Computed values

- single Mo atom adsorbed on Rh(111) at a biaxial strain of −3%: transition-state theory on r²SCAN+rVV10 with PBEsol's prefactor (remark: not checked against measurements; the slab's magnetism may be an artefact) k_hop per path along the easiest direction (T = 25 °C) 4e+06 s⁻¹, k_hop per path along the easiest direction (T = 100 °C) 6.3e+07 s⁻¹, k_hop per path along the easiest direction (T = 250 °C) 1.4e+09 s⁻¹, k_hop per path along the easiest direction (T = 400 °C) 8.2e+09 s⁻¹
- Cu monomer on Co(10-10): transition-state theory on RPBE (remark: the same calculation in r2SCAN+rVV10 missed its lab check on barriers; only a scale, as the barrier is under 3 kT) k_hop per path along the easiest direction (T = 250 °C) 3.2e+11 s⁻¹, k_hop per path along the easiest direction (T = 400 °C) 5.4e+11 s⁻¹
- single Ru adatom on Mn-substituted Mo(110) (Mn in 1/4 of the top layer): transition-state theory on PBEsol (remark: not checked against measurements; a lower route may have been missed; the added element's arrangement is assumed) k_hop per path along the easiest direction (T = 25 °C) 0.038 s⁻¹, k_hop per path along the easiest direction (T = 100 °C) 22 s⁻¹, k_hop per path along the easiest direction (T = 250 °C) 31000 s⁻¹, k_hop per path along the easiest direction (T = 400 °C) 1.7e+06 s⁻¹
- Cu adatom on pseudomorphic 2 ML Pd/Ru(0001): transition-state theory on PBEsol with r²SCAN+rVV10's prefactor (remark: not checked against measurements; the added element's arrangement is assumed; only a scale, as the barrier is under 3 kT) k_hop per path along the easiest direction (T = 250 °C) 1.8e+11 s⁻¹, k_hop per path along the easiest direction (T = 400 °C) 3.1e+11 s⁻¹
- a single Ru adatom on one layer of pseudomorphic Co on Cu(111): transition-state theory on PBEsol (remark: not checked against measurements; the added element's arrangement is assumed) k_hop per path along the easiest direction (T = 25 °C) 8e+10 s⁻¹
- isolated Ru adatom on the single-layer Ta0.75Ru0.25/Ta(110) surface alloy: transition-state theory on r²SCAN+rVV10 (remark: not checked against measurements; the added element's arrangement is assumed) k_hop per path along the easiest direction (T = 25 °C) 0.066 s⁻¹, k_hop per path along the easiest direction (T = 100 °C) 33 s⁻¹, k_hop per path along the easiest direction (T = 250 °C) 39000 s⁻¹, k_hop per path along the easiest direction (T = 400 °C) 2e+06 s⁻¹
- one Cu atom coadsorbed with 0.25 monolayer of O on Ir(111): transition-state theory on r²SCAN+rVV10 (remark: not checked against measurements; the added element's arrangement is assumed) k_hop per path along the easiest direction (T = 25 °C) 1.8e+07 s⁻¹, k_hop per path along the easiest direction (T = 100 °C) 1.9e+08 s⁻¹, k_hop per path along the easiest direction (T = 250 °C) 2.9e+09 s⁻¹, k_hop per path along the easiest direction (T = 400 °C) 1.3e+10 s⁻¹
- Zn adatom on bare GaN(10-10): transition-state theory on PBEsol with r²SCAN+rVV10's prefactor (remark: the same calculation in r2SCAN+rVV10 missed its lab check on barriers) k_hop per path along the easiest direction (T = 25 °C) 1300 s⁻¹, k_hop per path along the easiest direction (T = 100 °C) 130000 s⁻¹, k_hop per path along the easiest direction (T = 250 °C) 2.6e+07 s⁻¹, k_hop per path along the easiest direction (T = 400 °C) 4.9e+08 s⁻¹
- isolated Nb adatom on one pseudomorphic Nb layer grown on W(110): transition-state theory on r²SCAN+rVV10 (remark: not checked against measurements; the added element's arrangement is assumed) k_hop per path along the easiest direction (T = 25 °C) 2.7e+07 s⁻¹, k_hop per path along the easiest direction (T = 100 °C) 2.5e+08 s⁻¹, k_hop per path along the easiest direction (T = 250 °C) 3.3e+09 s⁻¹, k_hop per path along the easiest direction (T = 400 °C) 1.4e+10 s⁻¹
- single Cu atom adsorbed on the Cl-passivated Si(100)-2×1 surface with one Cl per dimer atom: transition-state theory on r²SCAN+rVV10 (remark: this method missed its lab check on barriers; the adatom is metastable, as it's lower once it enters or rearranges the surface; may depend on the cell and k-mesh) k_hop per path along the easiest direction (T = 25 °C) 4.8e+08 s⁻¹, k_hop per path along the easiest direction (T = 100 °C) 3.1e+09 s⁻¹, k_hop per path along the easiest direction (T = 250 °C) 2.6e+10 s⁻¹, k_hop per path along the easiest direction (T = 400 °C) 8.3e+10 s⁻¹
- single W adatom on one-layer WSe2: transition-state theory on rev-vdW-DF2 with r²SCAN+rVV10's prefactor (remark: the same calculation in r2SCAN+rVV10 missed its lab check on barriers; the adatom is metastable, as it's lower once it enters or rearranges the surface) k_hop per path along the easiest direction (T = 25 °C) 2.7e+07 s⁻¹, k_hop per path along the easiest direction (T = 100 °C) 3e+08 s⁻¹, k_hop per path along the easiest direction (T = 250 °C) 4.8e+09 s⁻¹, k_hop per path along the easiest direction (T = 400 °C) 2.2e+10 s⁻¹
- Ta monomer on Al(111): transition-state theory on r²SCAN+rVV10 (remark: this method missed its lab check on barriers; the prefactor is assumed, and may be tenfold off) k_hop per path along the easiest direction (T = 25 °C) 2.9e+10 s⁻¹, k_hop per path along the easiest direction (T = 100 °C) 1.1e+11 s⁻¹, k_hop per path along the easiest direction (T = 250 °C) 5.1e+11 s⁻¹
- Pt monomer on Ag(111): transition-state theory on PBEsol with r²SCAN+rVV10's prefactor (remark: the same calculation in r2SCAN+rVV10 missed its lab check on barriers; only a scale, as the barrier is under 3 kT) k_hop per path along the easiest direction (T = 25 °C) 1.9e+11 s⁻¹, k_hop per path along the easiest direction (T = 100 °C) 3e+11 s⁻¹, k_hop per path along the easiest direction (T = 250 °C) 5e+11 s⁻¹, k_hop per path along the easiest direction (T = 400 °C) 6.7e+11 s⁻¹
- Ti adatom on bare AlN(10-10): transition-state theory on r²SCAN+rVV10 (remark: this method missed its lab check on barriers; the adatom is metastable, as it's lower once it enters or rearranges the surface; assumes that the spin changes freely along the path) k_hop per path along the easiest direction (T = 25 °C) 0.58 s⁻¹, k_hop per path along the easiest direction (T = 100 °C) 260 s⁻¹, k_hop per path along the easiest direction (T = 250 °C) 270000 s⁻¹, k_hop per path along the easiest direction (T = 400 °C) 1.3e+07 s⁻¹
- a single Ir adatom on Ti(0001) under 1.5% of biaxial tension: transition-state theory on RPBE with PBEsol's prefactor (remark: not checked against measurements) k_hop per path along the easiest direction (T = 25 °C) 3.3e+07 s⁻¹, k_hop per path along the easiest direction (T = 100 °C) 3.1e+08 s⁻¹, k_hop per path along the easiest direction (T = 250 °C) 4e+09 s⁻¹, k_hop per path along the easiest direction (T = 400 °C) 1.6e+10 s⁻¹
- As adatom on bare InAs(110): transition-state theory on r²SCAN+rVV10 (remark: this method missed its lab check on barriers; a lower route may have been missed; probably depends on the cell's size) k_hop per path along the easiest direction (T = 25 °C) 0.0012 s⁻¹, k_hop per path along the easiest direction (T = 100 °C) 1.6 s⁻¹, k_hop per path along the easiest direction (T = 250 °C) 5400 s⁻¹, k_hop per path along the easiest direction (T = 400 °C) 500000 s⁻¹
- a single B adatom on bare TiN(100): transition-state theory on r²SCAN+rVV10 (remark: this method missed its lab check on barriers) k_hop per path along the easiest direction (T = 25 °C) 7.9e-10 s⁻¹, k_hop per path along the easiest direction (T = 100 °C) 1.9e-05 s⁻¹, k_hop per path along the easiest direction (T = 250 °C) 2.0 s⁻¹, k_hop per path along the easiest direction (T = 400 °C) 1200 s⁻¹
- Ru adatom on bare ZrN(100): transition-state theory on RPBE with r²SCAN+rVV10's prefactor (remark: the same calculation in r2SCAN+rVV10 missed its lab check on barriers; the program warned about an electronic state) k_hop per path along the easiest direction (T = 25 °C) 1.6e-08 s⁻¹, k_hop per path along the easiest direction (T = 100 °C) 0.00018 s⁻¹, k_hop per path along the easiest direction (T = 250 °C) 7.5 s⁻¹, k_hop per path along the easiest direction (T = 400 °C) 2700 s⁻¹